ωB97M-V/SMD//B3LYP-D4 predicts that the aqueous cleavage of the Si-O bond of Si(OH)-O at a corner of the cube Si8O12, whose other corners bear H (a cluster model of SiO2) by acid hydrolysis with H3O⁺ (3 added explicit waters, c(etchant) = 1 mol/L, along the associative path) (remark: this method missed its lab check; probably too high, as the hydronium must stay beside the bond) has an electronic part (gas phase) of the Gibbs activation barrier at 25 °C of 2.5 kJ/mol, a ΔΔG‡_solv (continuum model, 25 °C) of 37.5 kJ/mol, a ΔZPE term of the free-energy barrier ΔG‡ at 25 °C of 4.0 kJ/mol, a ΔH‡_thermal (25 °C, excl. ZPE) of 0.6 kJ/mol and an entropy term (-TΔS) of the free energy barrier at 25 °C of 53.6 kJ/mol.
DFT-PBEsol gives the band of the symmetric N-H stretch of weakly hydrogen-bonded NH2 bonded to Si (one mode per cell) at the reacting site after the step N-H* + Hf(NMe2)4 → N-Hf(NMe2)3* + HNMe2 on amorphous Si3N4 surface terminated with 4.3 NH2 and 4.3 NH groups per nm² (in-plane cell area of 1.2 nm²) (remark: one small patch, and a learned potential made the glass; the product may have lower forms) a mean internuclear distance r of the bonds taking part in the stretch of 1.027 Å.
rev-vdW-DF2 predicts that one scandium atom incorporated on the cobalt sublattice of CoAl at 4.1 Å below the Al/Co-terminated (110) face (remark: this method missed its lab check on pure metals) has a reaction energy for substituting Sc for Co, consuming solid Sc and forming ferromagnetic solid Co of 2.09 eV.
DFT-r2SCAN predicts that an extra In atom in amorphous Ru72B28 (relaxed from the largest voids, mean over sites) (remark: this method missed its lab check; a learned potential made the glass; other atoms move most in some hops; single hops understate the barrier to diffusion) has a lowest single-hop migration barrier of 2.06 eV.
ωB97M-V//ωB97X-D3(BJ) predicts that the gas-phase abstraction Rh(EtCp)(CO)2 + NH2 → Rh(cyclo[C(CHCH3)CHCHCHCH])(CO)2 + NH3 has an Eckart tunnelling factor κ at 100 °C for the highest TS of 5.4, an Eckart tunnelling factor κ at 200 °C for the highest TS of 2.8, an Eckart tunnelling factor κ at 300 °C for the highest TS of 2 and an Eckart tunnelling factor κ at 400 °C for the highest TS of 1.7.
PBEsol at r²SCAN's lattice gives the complex formed by an Al atom occupying a Zr lattice site and a C atom occupying an O lattice site in HfO4Zr (Pc) (polar orthorhombic phase, Hf and Zr in alternate (001) planes, charge +3, at a 3-fold site of O, C1 symmetry, local vibrational mode: the 2nd highest of 3, an asymmetric O-C-O stretch) (remark: its lab check passed, but had no case like this) a harmonic vibrational frequency of 1261 cm⁻¹.
PBEsol ΔSCF on r²SCAN geometries gives W on Hf's site next to Y on Hf's site in monoclinic HfO2 (P21/c) (charge +1, atom: W with 7 O at 1.86 to 2.22 Å, part of the defect) (remark: such values missed their lab check, which had only other elements) a W 4f core-level binding energy shift relative to substitutional W on the Hf site in charge state +2 of -0.26 eV.
ωB97M-V/C-PCM//B3LYP-D4 gives the aqueous cleavage of the Sn-N bond of Sn(OH)3-NHSn(OH)3 (a cluster model of the oxidised surface of a nitride of Sn) by acid hydrolysis with H3O⁺ (3 further explicit waters, etchant at 1 mol/L, hydrolysis) (remark: this method missed its lab check; the change with temperature is unreliable; rough, as its top isn't a saddle; the metal has fewer neighbors than in many solids, so may react far more easily than its film; the metal may hold too few waters; ωB97M-V's barriers on metals are below measured ones; forms with a further bridge, which can be much lower, were left out) a log10 of the per-bond transition state theory rate in s⁻¹ at 80 °C in 1 M etchant of 2.4 and a log10 of the per-bond transition state theory rate in s⁻¹ at 160 °C in 1 M etchant of 4.2.
B3LYP-D4/C-PCM gives the second transition state in the aqueous cleavage of the Ti-N bond of Ti(OH)3-NH2 (a cluster model of the oxidised surface of a nitride of Ti) by H2O2 (keeping its O-O bond) (3 further explicit waters, etchant at 1 mol/L, a path on which the metal first binds the new group; at this point: 2 H transfers) a Ti–N distance to the leaving group of 2.197 Å and an absolute value of the imaginary frequency of 971 cm⁻¹.
RPBE on r²SCAN geometries predicts that Bi on Si's site in Ni2Si (Pnma) (rich limits set by the pure elements or spontaneous vacancies, ignoring other compounds) (remark: not checked against measurements) has a defect formation energy of dissolved Bi, Ni-rich chemical potentials, bulk Bi reference of 2.00 eV and a defect formation energy of dissolved Bi, Si-rich chemical potentials, bulk Bi reference of 3.54 eV.
PBEsol on HSE06 geometries gives the complex formed by a N atom occupying a C lattice site and a Si vacancy in 3C-CSi (F-43m) (3C polytype, charge -1, spin 1, about C3v symmetry, nucleus: Si with 4 C at 1.88 to 1.89 Å, 4.66 Å from the atom with the most spin, mean of 6 alike) (remark: the isotropic part lacks core polarization) a ²⁹Si a_iso of -1.92 MHz and an anisotropic part b of the silicon-29 hyperfine interaction (where A∥ = a + 2b) of -0.47 MHz.
DFT-r2SCAN gives an In atom (bonded to 5 O; 2.69 Å from the defect) at an O vacancy holding two H (charge +2; as one H on metal and a hydroxyl; the missing O was bonded to 2 In and 1 Ga; nearest metals Ga at 1.7 Å, In at 2.3 Å, In at 2.9 Å, In at 3.3 Å and Zn at 3.4 Å) in amorphous In-Ga-Zn-O (In:Ga:Zn = 3:1:1) (remark: not checked against measurements; a learned potential made the glass; includes a lasting rearrangement of the glass; without the cell's charged background, about 0.2 eV higher per unit of positive charge; with the core hole its sign may differ) an initial-state contribution to the In 1s binding energy shift from the average over In atoms in the defect-free film of 0.59 eV and an In 1s BE shift (initial state only, same atom, defective minus pristine) of 0.28 eV.
r²SCAN+rVV10 gives Mg_6/MgO(100) (clean surface) (adsorbed without reacting with the surface) (remark: this method missed its lab check; a larger cell may hold a lower, longer shape) an energy change on going from the flat-lying to the heaped or upright form of 0.23 eV.
rev-vdW-DF2//r²SCAN+rVV10 gives the etch step (*Si)2(*SiH)Si• + Br2(g) → (*Si)2(*SiH)SiBr + Br(g) (the dangling bond taking Br from Br2) on Si(100)-(2×1), with one H on each dimer atom (1.18 nm² cell) (remark: not checked against measurements) a desorption energy E_des of the volatile product of 0.71 eV.
ωB97M-V//ωB97X-D3(BJ) gives the gas-phase ion-pair formation e⁻ + BMe2(Me-amd) → BMe2⁺ + Me-amd⁻ + e⁻ (Me-amd: N,N'-dimethylacetamidinato) (remark: not checked against measurements) a 0 K thermochemical limit for the reaction of 9.34 eV.
HSE06 on r²SCAN geometries predicts that an In atom (bonded to 5 O at 2.05 to 2.24 Å) in amorphous In-Ga-Zn oxide (In:Ga:Zn = 2:3:1) (defect-free, quenched sample 4) (remark: such values missed their lab check, which had only other elements; a learned potential made the glass) has a ¹¹⁵In nuclear quadrupole coupling constant (C_Q) of 141 MHz.
RPBE on r²SCAN geometries predicts that a Re atom occupying an Al lattice site in Al2Pt (Fm-3m) (remark: not checked against measurements) has a defect formation energy of dissolved Re, chemical potentials fixed by bulk Re and bulk Al of 2.71 eV.
DFT-r2SCAN predicts that an O vacancy with one H 3.3 Å away (charge 0; as H on metal; the missing O was bonded to 4 Zn; the metals nearest to the vacant site are In at 1.8 Å, Zn at 2.0 Å, Zn at 2.1 Å, In at 2.5 Å and Zn at 3.4 Å) in amorphous In-Zn oxide (In:Zn = 1:5) (remark: not checked against measurements; a learned potential made the glass; it may ionize in a larger cell; this form is never the stable one in HSE06) has a standard deviation of the complete electron paramagnetic resonance line shape from hyperfine coupling to indium, gallium and hydrogen nuclei of 105.8 mT, a root-mean-square width of the entire electron spin resonance spectrum arising from indium, gallium and hydrogen hyperfine interactions (neglecting the nucleus that broadens it most) of 8.0 mT and an unpaired-spin participation ratio relative to the cell size (about 150 atoms) of 0.079.
LAK on r²SCAN geometries predicts that a Zn atom (bonded to 4 O; 3.85 Å from the defect) at an O vacancy holding two H (charge 0; as two H on metals; the missing O was bonded to 2 Ga and 1 Zn; nearest metals Zn at 1.7 Å, Ga at 2.3 Å, Ga at 2.3 Å, Zn at 3.4 Å and Ga at 3.4 Å) in amorphous Ga-Zn oxide (Ga:Zn = 1:2) (remark: such values missed their lab check; a learned potential made the glass) has a ⁶⁷Zn NQCC (C_Q) of 29.3 MHz.
DFT-PBEsol gives 1L GeS (SnS-type) with a neutral 180° domain wall (at -2% strain along the armchair axis with the other axis held, started between two rows, two walls per 10 cells) (remark: not checked against measurements; the wall may be at a saddle, and functionals differ widely) a domain wall energy (negative if stripe domains are favored) of 46.40 meV/Å, a wall width from the steepest gradient between rows of 7.1 Å and a peak polar displacement between the walls normalised to that of the uniformly polarised layer of 0.96.
RPBE on rescaled rev-vdW-DF2 geometries predicts that P ingress at the Si-terminated (112) face of WSi2 (tetragonal) (1.2 P/nm², most stable surface site → most stable subsurface site within the top 2.15 Å) (remark: not checked against measurements; the saddle leads to a state with a displaced host atom) has an overall activation barrier Ea (not ZPE-corrected) of 4.69 eV.
r²SCAN on r²SCAN+rVV10 geometries gives an S atom (in O2S; bonded to 2 O, and to C of the surface) of reacted SO2 (turned into CH3O2S (with CH3 from the slab, on Si)) on α-cristobalite SiO2 (101) with a trimethylsiloxy grafting density of 2.4 nm⁻² and a surface OH density of 2.4 nm⁻² (θ = 0.61 nm⁻²) (remark: one of several forms of this termination; other products may be lower) a ground-state QTAIM charge of S of 1.89 e, a net Bader charge of the core-ionized sulfur atom, core-hole charge included of 1.46 e and a core-hole-induced increase in the adsorbate's Bader electron count (overestimates CT) of 0.56.
r²SCAN with a full core hole predicts that an O atom (of a hydroxyl; neighbours In at 2.24 Å (which has 6 O), In at 2.28 Å (6 O), In at 2.34 Å (6 O); H at 0.996 Å; 1.0 Å from the defect) at interstitial H (charge +1; as a hydroxyl; nearest metals Zn at 2.4 Å, In at 2.5 Å, In at 2.6 Å, In at 2.7 Å and In at 3.0 Å) in amorphous In-Ga-Zn-O (In:Ga:Zn = 5:1:6) (broadening of 1 eV, energy axis shifted so the ZnO peak matches experiment) (remark: such values missed their lab check; a learned potential made the glass; the structure isn't a minimum in HSE06) has an oxygen K-edge photoabsorption onset (defined by σ reaching 0.25 Mb) of 533.29 eV, a spectral centroid Ec of the oxygen K-edge absorption in the range 528 to 548 eV of 539.25 eV, an O K-edge XANES peak energy (peak 1 of 2) of 535.0 eV and an O K-edge photoabsorption peak location (no. 2 of 2) of 539.1 eV.
transition-state theory with Eckart tunneling on PW6B95-D3(BJ)//ωB97X-D3(BJ) gives the gas-phase reaction Rh(CH2CHCH2)3 + HBr → Rh(CH2CHCH2)2Br + CH3CHCH2 (remark: the same calculation in ωB97M-V missed its lab check on rates) a log₁₀ of the rate coefficient in cm³ molecule⁻¹ s⁻¹ at 100 °C in the high-pressure limit of -16.9, a log₁₀ of the rate coefficient in cm³ molecule⁻¹ s⁻¹ at 200 °C in the high-pressure limit of -16.3, a log₁₀ of the rate coefficient in cm³ molecule⁻¹ s⁻¹ at 300 °C in the high-pressure limit of -15.8 and a log₁₀ of the rate coefficient in cm³ molecule⁻¹ s⁻¹ at 400 °C in the high-pressure limit of -15.5.